First-principles data

- Si (silicon), Caᵢ defect, charge +1, spin 1/2, about C3v symmetry, nucleus: Ca with 10 Si at 2.55 to 2.83 Å, part of the defect and with the most spin: DFT-HSE06 (remark: probably depends on the cell's size; the isotropic part lacks core polarization) isotropic ⁴³Ca hyperfine coupling a -0.22 MHz, axial ⁴³Ca hyperfine coupling b (A∥ = a + 2b) -0.38 MHz
- monoclinic hafnium oxide, Pb_Hf defect, net spin 0 μB at charge 0 and 1 μB at charge -1: DFT-r2SCAN (remark: one charge is never the lowest (negative U); this method missed its lab check) (0/-) defect level above the top of the valence band 2.56 eV, (0/-) defect level below the bottom of the conduction band 2.03 eV
- (Y, Ta)-codoped t-Hf₀.₅Zr₀.₅O₂ (P42/nmc) with dopants on 12.5% and 12.5% of cation sites, respectively, stress-free, one quasi-random Hf12Zr12Y4Ta4O64 cell: r²SCAN+rVV10 Y effective coordination number 7.7, mean interatomic distance from Y to its bonded neighbors 2.312 angstrom, Hf effective coordination number 6.8, mean interatomic distance from Hf to its bonded neighbors 2.147 angstrom, Zr effective coordination number 6.6, mean interatomic distance from Zr to its bonded neighbors 2.149 angstrom
- Co at the Σ7 (111) twist grain boundary in fcc Cu, most stable site, one solute atom per 1.16 nm²: DFT-r2SCAN d_min(Co-Cu) at the Co solute 2.51 angstrom, q_Bader of the Co solute 0.20 e, μ_Hirshfeld(Co solute) 1.84 μ_B, Voronoi volume VV of solute Co 11.5 Å^3
- monoclinic gallium oxide, Os_Ga defect, in its lowest form at each charge: DFT-HSE06 (remark: the supercell may bias an open shell's anisotropy; not checked against measurements) lowest eigenvalue of the elastic dipole tensor in charge state +2, with the Fermi level at the VBM (positive for lattice expansion) 2.3 eV, elastic dipole P_mid (intermediate eigenvalue, positive for outward expansion of the crystal), charge +2, EF = VBM 5.6 eV, largest principal value of the elastic dipole tensor in charge state +2 with the Fermi level at the VBM (positive for lattice expansion) 6.0 eV
- free-standing 1T-ZrS₂ monolayer with an Zr interstitial inside the layer: rev-vdW-DF2 (remark: depends on the cell's size; a carrier spreads over the cell; the same atoms are lower as another defect; not checked against measurements) binding energy of the free neutral atom to the sheet (positive if bound) 5.71 eV
- rutile TiO2 in P42/mnm, Al on Ti's site next to a vacancy of O, charge 0, spin 1/2, about C1 symmetry, nucleus: O with 3 Ti at 1.87 to 2.01 Å, 2.01 Å from the atom with the most spin: DD-PBE0 on HSE06 geometries a_iso(¹⁷O) 6.59 MHz, ¹⁷O axial hyperfine parameter b with A∥ = a + 2b -3.62 MHz, ¹⁷O nuclear quadrupole coupling e²Qq/h 1.06 MHz, integrated spin magnetization in the atom's Voronoi volume 0.019 electrons
- HfO₂:Sm (6.25 cat%) in the monoclinic P21/c phase with compensating V_O on 1.56% of sites, stress-free, one quasi-random Hf30Sm2O63 cell: DFT-HSE06 (remark: not checked against measurements) shortest axis of the pseudocubic unit cell 5.170 angstrom, intermediate-length cell edge in the pseudocubic setting 5.191 angstrom, longest pseudocubic lattice parameter 5.335 angstrom
- amorphous InGaZnO4 (cooled at 270 K/ps), O atom (neighbours Ga at 1.83 Å (which has 4 O), Zn at 1.96 Å (4 O), In at 2.13 Å (6 O)), defect-free, quenched sample 1, 1 eV broadening, energy scale calibrated to ZnO's measured peak: r²SCAN with a full core hole (remark: not checked against measurements; a learned potential made the glass) O K-edge σ_abs at peak 1 of 3 1.19 Mb, oxygen K-edge photoabsorption cross section at peak 2 of 3 0.76 Mb, absolute height of the 3rd of 3 oxygen K-edge absorption peaks 0.79 Mb
- dissociative electron ionisation of isolated TiH₃Cl to TiH₃⁺ + Cl + 2e⁻ (cation rearranged): ωB97M-V//ωB97X-D3(BJ) (remark: not checked against measurements; unsure, as CCSD(T) disagrees) thermochemical onset at 0 K 11.40 eV
- a free-standing (001) film of 6 cation layers cut from polar orthorhombic (Pca21) Hf0.5Zr0.5O2, polar axis c, Hf and Zr in alternate planes, 1×2 cell, with 2 × (OH⁻ added on the positive face and H⁺ added on the negative face), doped with 2 Y for Hf and 1 O vacancy per 53 Å² cell, dopants in the outermost cation layer at the polarization's positive face: r²SCAN+rVV10 (remark: not checked against measurements; includes a lasting rearrangement of the host; sensitive to the arrangement of H; the k-mesh can miss a band edge) IE (positive polar face) 6.62 eV, ionisation energy I of the surface with negative bound charge 5.53 eV, electron affinity (EA) on the face with positive polarisation charge 2.77 eV, electron affinity (EA) on the face with negative polarisation charge 1.68 eV, calculated energy gap (counting any surface states) 3.9 eV
- amorphous In-Zn-O with In:Zn = 1:1, In atom (with a share of the trapped electrons; neighbours O at 2.13, 2.21, 2.29 and 2.36 Å; nearest metal Zn at 2.83 Å; 1.67 Å from the defect) at an O vacancy (charge 0; the missing O was bonded to 2 In and 1 Zn; nearest metals Zn at 1.7 Å, In at 1.7 Å, In at 2.1 Å, In at 3.2 Å and In at 3.4 Å): HSE06 on r²SCAN geometries (remark: such values missed their lab check, which had only other elements; a learned potential made the glass; the sign means little, as η is near 1) quadrupole coupling constant C_Q of ¹¹⁵In -189 MHz, quadrupolar asymmetry parameter ηQ 0.90
- diffusion of the Si self-interstitial along the (114)[1-10] symmetric tilt grain boundary in C11b MoSi2: DFT-r2SCAN (remark: not checked against measurements) energy barrier to migration along [11̄0] 0.32 eV, energy barrier to migration along [221̄] 1.57 eV, migration barrier along the easiest direction, referenced to bulk -0.10 eV, migration barrier in the easiest direction minus the bulk's, plus the segregation energy -3.88 eV
- polar orthorhombic (Pca21) Hf0.5Zr0.5O2 with La on 6.25% of the cation sites and compensating vacancies on 1.56% of the O sites, (111) film at -2% biaxial strain, one quasi-random Hf15Zr15La2O63 cell, uniform polarization reversal with oxygen crossing the cation planes, through Pbcm: DFT-r2SCAN (remark: the same calculation in r2SCAN+rVV10 missed its lab check; real films switch at far lower fields) forward-switching intrinsic Ec, from the steepest gradient of the energy–polarization path 15.5 MV/cm, intrinsic coercive field from the maximum slope of the switching path, backward 15.5 MV/cm
- alpha-alumina, Hᵢ–V_Al center, charge -1, spin 1/2, about C1 symmetry, nucleus: O with 3 Al at 1.78 to 1.86 Å and 1 H at 2.04 Å, 3.14 Å from the atom with the most spin: DFT-HSE06 a_iso(¹⁷O) -3.35 MHz, ¹⁷O axial hyperfine parameter b with A∥ = a + 2b -2.91 MHz, ¹⁷O nuclear quadrupole coupling e²Qq/h -1.80 MHz, electric field gradient asymmetry parameter 0.81, integrated spin magnetization in the atom's Voronoi volume 0.016 electrons, local s-channel spin population (PAW-sphere projection) 0.001 electrons
- Si–Cl bond rupture by F⁻(aq) in the post-halogen-etch silicon model cluster SiH(SiH₃)₂–Cl, 3 further explicit waters, etchant at 1 mol/L, associative path: LC-ωPBE-D3(BJ)/SMD//B3LYP-D4 (remark: this method missed its lab check) reactant-complex free energy at 25 °C, referenced to the free reactants 36.6 kJ mol⁻¹, Gibbs energy of the addition intermediate at 25 °C measured from the isolated reactants -18.4 kJ mol⁻¹, Gibbs energy ΔG of the post-reactive complex relative to the reactants at infinite separation (25 °C) -23.6 kJ mol⁻¹